| Formula | Space group | Functional | Remark | ω_max(Γ) [1/cm] |
|---|---|---|---|---|
| cubic MgZrIrTl | F-43m | DFT-HSE06 | without LO-TO splitting | 284 |